First-principles data

compound, functional, Ev(HfZrO4) - Ev(Sr2Sn) [eV], Ec(HfZrO4) - Ec(Sr2Sn) [eV]
triclinic HfZrO4(001) [baddeleyite (001)] on an orthorhombic Sr2Sn(100) substrate, r²SCAN+rVV10 with HSE06 band edges, -4.54, 0.297